Computed values

Q: What does r2SCAN+rVV10 give for Ba2IrSnN in P4/mmm?
A: The L* is 74, the a* (CIELAB colour) is -1, the colour coordinate b* is 9 and the C* value in CIELAB color space is 9.